r²SCAN+rVV10 on r²SCAN geometries run on Si(100)-(2×1), with one F on each dimer atom, one impact of a neutral 15 eV Ar atom, incident along the normal, aimed at a point 0.1 Å from the highest atom, which is F, on a line that passes 0.11 Å from F 1.5 Å above the top and 0.60 Å from Si at the top, slab at 0 K (remark: not checked against measurements; one trajectory, not a mean) finished: ΔE from the pre-impact slab and free projectile to the relaxed slab and everything that left it, at rest = 3.71 eV
optB88-vdW//r²SCAN+rVV10 run on bare Ru(0001), reaction Hf(OtBu)4 → Hf(OtBu)3* + OtBu* (Hf(OtBu)4 = tetrakis(tert-butoxo)hafnium) at a full inhibitor layer of acetylacetone (enol) (bound by Hacac → C5H7O2* + ½ H2; 2.5 per nm²), less one molecule per cell,, 1.57 nm² cell (remark: not checked against measurements) finished: reaction energy to the adsorbed products, relative to the separated reactants = -0.69 eV
rev-vdW-DF2 run on O-precovered Ir(111) (7.8 O per nm²) with adsorbed HCO, supercell area of 1.03 nm² finished: shortest C-Ir distance (adsorbate C, surface Ir) = 1.97 angstrom, shortest O-Ir distance (adsorbate O, surface Ir) = 2.19 angstrom, intra-adsorbate C–H bond length = 1.11 angstrom, intra-adsorbate C–O bond length = 1.26 angstrom
r²SCAN on HSE06 geometries run on corundum (aluminium oxide), Cu_Al center, charge 0, spin 1, about C3 symmetry, nucleus: O with 4 Al at 1.85 to 1.98 Å, 4.18 Å from the atom with the most spin, mean of 3 alike finished: ¹⁷O quadrupole coupling constant = 2.26 MHz, atomic spin population (Voronoi partitioning) = 0.011 electrons
LAK on r²SCAN geometries run on amorphous ternary oxide containing indium and gallium in a mole ratio of 1 to 1, O atom (neighbours Ga at 1.97 Å (which has 5 O), In at 2.13 Å (6 O), In at 2.19 Å (6 O); 2.42 Å from the defect) at interstitial H (charge -1; as H on metal; nearest metals Ga at 1.6 Å, Ga at 2.0 Å, Ga at 2.8 Å, In at 3.2 Å and In at 3.2 Å) (remark: such values missed their lab check; a learned potential made the glass; usually not the lowest form at this charge) finished: oxygen-17 quadrupolar coupling C_Q = 3.37 MHz, EFG asymmetry parameter η = 0.29
r²SCAN-D4//ωB97X-D3(BJ) run on e + Ge(NCO)4 → NCO + Ge(NCO)3+ + 2e (dissociative ionization, gas phase) (remark: not checked against measurements) finished: reaction threshold energy from thermochemistry at 0 K = 12.08 eV
HSE06 on r²SCAN+rVV10 geometries run on antipolar o-Hf0.5Zr0.5O2 (Pbca) with 18.8% Yb cation substitution compensated by 4.69% vacancies on the O sublattice, zero external stress, random alloy modelled by one Hf13Zr13Yb6O61 SQS (remark: not checked against measurements; a more distorted form of the stress-free antipolar phase is lower; 4f levels left out) finished: calculated band gap (counting any defect levels) = 5.30 eV
r²SCAN ΔSCF on r²SCAN+rVV10 geometries run on OH-terminated α-cristobalite SiO2(101) bearing 4.9 single Si–OH groups per square nanometer, O atom (in a molecule with no bond to the surface; bonded to C; accepting 2 H bonds from O) of intact adsorbed acetone, adsorbed at an areal density of 0.61/nm² (remark: its lab check passed, but had no case like this) finished: oxygen 1s ionisation energy referred to the adsorbate-free surface's vacuum level after calibration against a single measured line = 538.40 eV, ΔEB(O 1s) relative to the substrate line = 0.43 eV, initial-state term of ΔEB(O 1s) relative to the substrate line = 0.56 eV, screening component of the substrate-referenced oxygen 1s binding-energy shift = -0.13 eV
CCSD(T)//ωB97X-D3(BJ) run on homolytic cleavage of the V–H bond in gaseous VH (remark: not checked against measurements; a ground state's spin is unsure) finished: bond strength (BDE, 0 K) = 2.35 eV
PW6B95-D3(BJ)//ωB97X-D3(BJ) run on addition RuO4(g) + Si2H6(g) → RuO2(SiH3O)2(g) (remark: not checked against measurements) finished: heat of reaction ΔH at 298 K = -397.6 kJ mol⁻¹
ωB97X-D3(BJ) run on protonolysis reaction SiHCl3(g) + HCl(g) → SiCl4(g) + H2(g) finished: bond length r(Si–H) (reactant 1, reacting bond) = 1.47 angstrom, MBO(Si–H) for the reacting bond in the first reactant = 0.94, Hirshfeld charge q_Si in reactant 1 = 0.35 e, separation between the H and Cl atoms of the second reactant's reacting bond = 1.28 angstrom, H–Cl Mayer bond order in the second reactant (reacting bond) = 0.99
r²SCAN-D4//ωB97X-D3(BJ) run on the gas-phase dissociative ionization e⁻ + AlMe(acac) → AlMe⁺ + acac + 2 e⁻, acac: acetylacetonato (remark: not checked against measurements) finished: reaction threshold energy from thermochemistry at 0 K = 11.87 eV
LC-ωPBE-D3(BJ)/SMD//B3LYP-D4 with no outer waters run on binding of HF to [BF(OH)2] in water to give [BF2(OH)(H2O)] (remark: not checked against measurements, and ωB97M-V/SMD's mean absolute error on binding constants is 8.1 log units) finished: base-10 logarithm of the equilibrium constant at 25 °C = 2.2
r2SCAN run on amorphous ternary oxide containing indium and zinc in a mole ratio of 1 to 1, O atom (bonded to 1 In and 3 Zn; 2.61 Å from the defect) at an O vacancy holding one H (charge -1; as H on metal; the missing O was bonded to 4 In; nearest metals In at 1.9 Å, In at 2.1 Å, In at 2.3 Å, In at 2.6 Å and Zn at 3.1 Å) (remark: not checked against measurements; a learned potential made the glass; it may ionize in a larger cell; metals trap two of the electrons, and in HSE06 such forms are almost never as stable as charge +1; without the cell's charged background, about 0.2 eV higher per unit of positive charge; with the core hole its sign may differ) finished: initial-state ΔBE(O 1s) vs. the O mean in the defect-free film = 0.02 eV, initial-state contribution to the O 1s binding energy shift, referenced to the same atom with no defect present = -0.09 eV
ωB97M-V/SMD//B3LYP-D4 run on the aqueous oxidation of the Si-H bond of Si(OH)F2-H by peracetic acid, 3 further explicit waters, etchant at 1 mol/L, multistep oxidation (remark: this method missed its lab check; probably too high, as this functional overestimates saddles with a long O-O bond) finished: gas-phase electronic term ΔE‡_gas of the Gibbs energy of activation at 25 °C = 64.7 kJ mol⁻¹, continuum solvation correction ΔΔG_solv to the free-energy barrier at 25 °C = -33.1 kJ mol⁻¹, zero-point energy contribution to the Gibbs free energy of activation at 25 °C = 2.7 kJ mol⁻¹, thermal correction to ΔH‡ at 25 °C (ZPE not included) = 0.2 kJ mol⁻¹, −TΔ‡S (25 °C) = 50.6 kJ mol⁻¹
rev-vdW-DF2 run on diplatinum silicide (I4/mmm), (213) surface plane, outer planes as cut: Pt/Si/Pt/Pt at depths of 0.0/0.3/0.7/1.3 Å, axes: 4.0 × 4.0 × 6.0 Å (remark: not checked against measurements) finished: work function = 5.34 eV [experiment: Pt2Si (I4/mmm): work function 5.6 eV]
r²SCAN-D4//ωB97X-D3(BJ) run on gas-phase dissociation Ru(acac)(cod) → Ru(acac) + cod, acac: acetylacetonato, cod: 1,5-cyclooctadiene (remark: not checked against measurements; a ground state's spin is unsure) finished: bond strength (BDE, 0 K) = 4.20 eV
HSE06 on r²SCAN geometries run on InGaZnO4 (amorphous), O atom (bonded to 1 Ga and 2 Zn; 3.63 Å from the defect) at interstitial H (charge +1; as a hydroxyl; nearest metals Zn at 2.4 Å, Zn at 2.5 Å, Zn at 2.6 Å, In at 2.7 Å and Zn at 2.9 Å) (remark: such values missed their lab check; a learned potential made the glass; includes a lasting rearrangement of the glass) finished: oxygen-17 quadrupolar coupling C_Q = 4.07 MHz
transition-state theory with Eckart tunneling on ωB97M-V//ωB97X-D3(BJ) run on gas-phase abstraction Ru(cymene)(tmm) + H → Ru(cyclo[C(CH(CH2)(CH3))CHCHC(CH3)CHCH])(tmm) + H2, cymene: p-cymene, tmm: trimethylenemethane (remark: not checked against measurements) finished: base-10 logarithm of the high-pressure-limit probability of reaction per collision at 100 °C = -7.6, base-10 logarithm of the high-pressure-limit probability of reaction per collision at 200 °C = -6.6, base-10 logarithm of the high-pressure-limit probability of reaction per collision at 300 °C = -5.9, base-10 logarithm of the high-pressure-limit probability of reaction per collision at 400 °C = -5.3
HSE06 run on interstitial O near the interface of amorphous Al2O3 on amorphous InGaZn4O7, 2.5 Å into the amorphous InGaZn4O7 from interface 2, bonded to 3 In at charge 0, bonded to 3 In at charge -2 (remark: one site in one model; a metastable level; the glass itself may hold the carrier; the defect moves or rebonds away from this site; this method missed its lab check) finished: (0/-1) charge transition level above the VBM of amorphous InGaZn4O7 = 2.26 eV, depth of the (0/-1) defect level below the conduction band edge of amorphous InGaZn4O7 = 0.22 eV, (0/-1) charge transition level above the VBM of amorphous Al2O3 = 2.43 eV, depth of the (0/-1) defect level below the conduction band edge of amorphous Al2O3 = 3.01 eV
ωB97X-D3(BJ) run on gaseous Si(allyl)F3⁺, doublet, cation of: (allyl)trifluorosilane finished: largest F-Si-allyl angle = 132 degrees
optB88-vdW//rev-vdW-DF2 run on the reaction TiBr4(g) + 8 SiH3Cl(g) → TiSi2(s) + 2 SiBr2(g) + 4 SiCl2(g) + 12 H2(g) (remark: this method missed its lab check, putting depositions too far uphill) finished: E_elec(products) − E_elec(reactants) = 8.21 eV, free energy change of the reaction at 200 °C, 1 bar of each gas = 2.32 eV, free energy change of the reaction at 300 °C, 1 bar of each gas = 1.24 eV, free energy change of the reaction at 400 °C, 1 bar of each gas = 0.14 eV
harmonic transition-state theory on rev-vdW-DF2 run on the reaction CH4* → CH3* + H* on Si-terminated MnP-type RhSi(011) (axes b < a < c) (remark: this method missed its lab check on barriers) finished: log₁₀ of the forward rate constant kf (s⁻¹) at 200 °C = -0.5, log₁₀ of the forward rate constant kf (s⁻¹) at 300 °C = 1.3, log₁₀ of the forward rate constant kf (s⁻¹) at 400 °C = 2.7, log₁₀(k_−1/s⁻¹), reverse step, per site with θ = 1 for each reacting adsorbate, T = 300 °C = 0.4, reactive sticking coefficient at 300 °C (log10) = -10.1
r2SCAN run on Al3Sc (Pm-3m), Mn migration by the vacancy mechanism, on Al's site, paired with a vacancy of Al finished: QTAIM charge of Mn in the ground-state configuration = -0.40 e, Mn magnetic moment in the lowest-energy configuration = 3.65 μ_B, ΔV_rel (ground state) = 0.0 Å3, shortest Mn–Al interatomic distance in the most stable configuration = 2.80 angstrom, shortest Mn–Sc interatomic distance in the most stable configuration = 2.90 angstrom